Calculated properties

- bare Ta(110), reacted ZnEt2 (split into C2H5Zn (on Ta) and C2H5 (on Ta)), coverage 0.81 per nm²: r2SCAN on r2SCAN+rVV10 geometries (remark: other products may be lower) Φ_(surface+adsorbate) 4.43 eV
- bixbyite In2O3 (Ia-3), Ru on In's site, on the In site with 6 O neighbours at a mean 2.18 Å, net spin 2 μB at charge +1 and 1 μB at charge 0: HSE ε(1+/0) − Ev 2.47 eV, Ec − ε(1+/0) 0.14 eV
- amorphous In-Ga oxide (In:Ga = 1:5), O atom (bonded to 1 In and 2 Ga; 3.88 Å from the defect) at an O vacancy (charge +2; the missing O was bonded to 3 Ga; nearest metals Ga at 1.8 Å, Ga at 2.0 Å, Ga at 2.3 Å, Ga at 2.5 Å and Ga at 3.2 Å): r²SCAN (remark: not checked against measurements; a learned potential made the glass; includes a lasting rearrangement of the glass; without the cell's charged background, about 0.2 eV higher per unit of positive charge; with the core hole its sign may differ) initial-state O 1s core-level shift (CLS) from the mean O binding energy in the defect-free film 0.20 eV, initial-state O 1s core-level binding energy shift relative to the same atom in the defect-free structure 0.55 eV
- Ga/Ir(111) (single adatom): GGA-PBEsol (remark: the same calculation in r2SCAN+rVV10 missed its lab check on metal adatoms) adsorption energy relative to the free atom (negative = bound) -3.989 eV
- Ru(DMPD)(EtCp)/H2 thermal ALD process for Ru on Ru(10-11), doses: 10 Pa for 2 s then 100 Pa for 10 s, with 5 s purges, dmpd: 2,4-dimethylpentadienyl: a mean-field microkinetic model on optB88-vdW//rev-vdW-DF2 (worse than guessing on published processes) (remark: this model missed its lab check; the model has no sink for the precursor's carbon, so any that stays limits growth; no growth of Ru, with solid C favoured; that may be false, as this functional puts deposition too far uphill) net number of Ru atoms deposited per unit area per cycle at 100 °C 0.00 atoms/nm², net number of Ru atoms deposited per unit area per cycle at 200 °C 0.00 atoms/nm², net number of Ru atoms deposited per unit area per cycle at 300 °C 0.00 atoms/nm², net number of Ru atoms deposited per unit area per cycle at 400 °C 0.013 atoms/nm²
- amorphous InGaZnO4 network, reaction Zn-O + HCl → Zn-Cl + H-O of one molecule with one Zn-O bond, product, at a typical 2.01 Å Zn–O bond, attacked Zn bonded to 4 O, leaving O to 2 Zn and 2 In at 107°, 118° and 127° to the bond: r2SCAN+rVV10 (remark: a learned potential made the glass; other bonds change too; the molecule falls apart with no barrier) internuclear distance r between the attacked zinc and the leaving oxygen 3.71 Å, Zn–Cl_mol distance at the attacked Zn 2.41 Å, separation between the incoming molecule's Cl and the transferred H 3.05 Å, interatomic distance between the departing O and the migrating H 0.98 Å
- α-quartz SiO2 (P3_221), gallium-on-silicon substitution next to a sodium interstitial (Ga_{Si}–Na_{i}), charge +1, spin 1/2, about C1 symmetry, nucleus: Si with 4 O at 1.59 to 1.70 Å, 1.7 Å from the atom with the most spin: PBEsol on HSE06 geometries (remark: HSE06, which gave the structure, may spread the hole too far; the isotropic part lacks core polarization) A_iso(²⁹Si) 24.4 MHz, A_dip(²⁹Si) (A∥ = A_iso + 2A_dip) -0.45 MHz
- Cu (Fm-3m), pair of substitutional Mn and F atoms on the Cu sublattice, 108-atom host supercell: RPBE on rescaled r2SCAN geometries (remark: not checked against measurements; only an order of magnitude, with no vibrational entropy) common logarithm of the equilibrium pair formation constant at 100 °C (pairs over the product of unbound solutes, each normalised per host atom, at infinite dilution) 3.5, common logarithm of the equilibrium pair formation constant at 400 °C (pairs over the product of unbound solutes, each normalised per host atom, at infinite dilution) 1.8
- gaseous TiCl3(hmds), name: (bis(trimethylsilyl)amido)trichlorotitanium: G0W0@ωB97X-D3(BJ)//ωB97X-D3(BJ) (remark: not checked against measurements) binding energy of occupied level 13, counted from the highest, with levels of like energy grouped 13.7 eV, binding energy of occupied level 14, counted from the highest, with levels of like energy grouped 14.0 eV, binding energy of occupied level 15, counted from the highest, with levels of like energy grouped 14.2 eV, binding energy of occupied level 16, counted from the highest, with levels of like energy grouped 14.6 eV, binding energy of occupied level 17, counted from the highest, with levels of like energy grouped 15.0 eV, binding energy of occupied level 18, counted from the highest, with levels of like energy grouped 15.5 eV
- AbC BcA-stacked parallel bilayer of PbBr2 with the CdI2 layer structure, atomic planes listed from the bottom, A/B/C for anions and a/b/c for cations: r2SCAN+rVV10 (remark: not checked against measurements) valence band maximum with respect to the top-side vacuum level, at 0.75 of the Γ→K distance -7.196 eV, wavefunction weight on layer 1 from the bottom at the valence band edge Ev 50 %, wavefunction weight on layer 2 from the bottom at the valence band edge Ev 50 %, conduction band minimum at Γ relative to the top vacuum level -4.099 eV, layer 1 character of the conduction-band minimum (bottom layer = 1) 50 %, layer 2 character of the conduction-band minimum (bottom layer = 1) 50 %
- freestanding (111) film of cubic-phase CeO2 (fluorite, space group Fm-3m) with a thickness of 5 cation layers, HCl coverage of 3 per 51 Å² on each side: one-shot HSE06 on r2SCAN+rVV10 orbitals and geometries (remark: not checked against measurements; sensitive to the arrangement of H; one-shot gaps come out too wide in this compound; the k-mesh can miss a band edge) electron affinity E_vac − EC (bulk EC, avg. of both faces) 4.53 eV
- Zn on the Sn site with a neighbouring S vacancy in a free-standing 1T-SnS2 monolayer: dielectric-dependent range-separated hybrid r2SCAN (remark: a charge is only barely stable) ground-state charge for electron chemical potential at midgap 0.00 e, highest thermodynamically stable charge state 2 e, minimum stable charge state -2 e
- a 4-atom Ti cluster on Si(111), with one CH3 on each top Si atom, lowest form found, unreacted with the surface: r2SCAN+rVV10 (remark: this method missed its lab check; a much lower form may have been missed; rests on an intact structure that is metastable against reacting with the surface; the flat form may be barely stable, or a saddle) formation energy per atom with respect to bulk metal 2.85 eV, binding energy per atom relative to free atoms (positive = bound) 2.03 eV
- adsorbed Ga monomer on the clean (0001) surface of beta-Si3N4: r2SCAN+rVV10 (remark: the surface is metastable, as it has a lower form) nearest N neighbor distance in the transition-state geometry of the most favorable hop 2.11 Å, adatom height at the transition state of the easiest hop, relative to the clean surface's outermost atom 1.11 Å, QTAIM (Bader) charge at the saddle point of the lowest-barrier hop 0.63 e, adatom local spin magnetic moment, magnitude, by Hirshfeld analysis at the saddle of the minimum-barrier hop 0.11 Bohr magnetons
- aqueous conversion of [Cd(C2O4)2(H2O)2]²⁻ (distorted octahedral, singlet, ligand bound by 4 carboxyl O) to [Cd(C2O4)2(H2O)3]²⁻ (octahedral, singlet, ligand bound by 3 carboxyl O), balanced by liquid water; ligand, in any protonation state: oxalate: r2SCAN-D4/SMD//B3LYP-D4 with no outer waters (remark: not checked against measurements) standard ΔG at 25 °C 21.0 kJ mol⁻¹
- monoclinic HfO2 (P21/c), S on O's site next to a vacancy of O, in its lowest form at each charge: r²SCAN (remark: not checked against measurements) P_min (q = 0), lowest principal value of the elastic dipole tensor Pij (P > 0 for expansion) -4.4 eV, middle principal value of the elastic dipole tensor Pij at q = 0 (positive = expands the crystal) 4.1 eV, largest principal value of the elastic dipole tensor in charge state 0 (positive for lattice expansion) 20.5 eV
- gaseous 2,2,2-trifluoroethanol (CF3CH2OH), C atom (bonded to 2 H, O and C), free molecule: all-electron r2SCAN ΔSCF on r2SCAN+rVV10 geometries ΔBE(C 1s) vs. gas-phase CH4 (reference C bonded to 4 H) 2.67 eV
- clean (010) face of beta-Ga2O3, etch step *Ga + *OH + HF(g) → *Ga-F + H2O(g) (HF turning OH into H2O; once the site has reacted with 1 HF), 1.37 nm² surface cell: rev-vdW-DF2//r2SCAN+rVV10 (remark: not checked against measurements; a higher saddle may lie on the way; includes a rearrangement after desorption; the surface is metastable, as it has a lower form) overall barrier height (greatest energy of any state above any preceding one, desorption steps included) 1.56 eV
- bare Mo(110), C atom (bonded to 3 H and N; one of 4 alike) of intact adsorbed Mo(NtBu)2(NMe2)2, coverage 0.65 per nm²: RPBE ΔSCF on r2SCAN+rVV10 geometries (remark: not checked against measurements; at best metastable, as a reacted form is lower) core-level C 1s binding-energy shift (relative to C bonded to 3 H and N in gaseous Mo(NtBu)2(NMe2)2, after adding the adsorbate-free surface's work function) -0.83 eV
- 2H-WSe2, rhenium-on-tungsten substitution next to a hydrogen interstitial (Re_{W}–H_{i}), 2H polytype, at the measured lattice, charge +1, C2v symmetry, local vibrational mode: the 2nd highest of 3: GGA-PBEsol harmonic vibrational frequency (72-site supercell, single k-point) 1001 cm-1
- amorphous GeS2 network, reaction S-S + HCl → S-Cl + H-S of one molecule with one S-S bond, averaged over 3 representative bonds: rev-vdW-DF2 on r2SCAN+rVV10 geometries (remark: the same calculation in r2SCAN+rVV10 missed its lab check on reaction energies; a learned potential made the glass; many such bonds gave no path) E(product) − E(empty glass) − E(free molecule) 0.45 eV
- zinc-blende SiGe, missing silicon atom next to an oxygen interstitial (v_{Si}–O_{i}), atomically ordered alloy, net magnetization 0 μB/cell (q = 0), 1 μB/cell (q = -1): DD-r2SCAN (remark: the same atoms are lower as another defect) ε(0/1−) − Ev 0.46 eV, Ec − ε(0/1−) 0.64 eV
- bare 4H-SiC(11-20), surface C atom (bonded to 3 Si, and to Ga of the adsorbate; level with the adsorbate-free surface's top heavy atom) beside reacted GaMe3 (split into C2H6Ga (on C) and CH3 (on Si)), coverage 0.93 per nm²: HSE06 ΔSCF on r2SCAN+rVV10 geometries (remark: its lab check passed, but had no case like this; other products may be lower) C 1s binding energy (referenced to the vacuum level of the adsorbate-free surface, calibrated to one measured line) 288.22 eV, C 1s binding energy shift relative to the substrate peak 0.33 eV
- a-InZnO (In:Zn = 1:2), O atom (bonded to 2 In and 2 Zn; 3.00 Å from the defect) at interstitial H (charge -1; as H on metal; nearest metals Zn at 1.8 Å, In at 2.0 Å, Zn at 2.8 Å, Zn at 3.0 Å and In at 3.0 Å): HSE06 on r2SCAN geometries (remark: such values missed their lab check; a learned potential made the glass; usually not the lowest form at this charge) C_Q (e²qQ/h) of ¹⁷O 2.65 MHz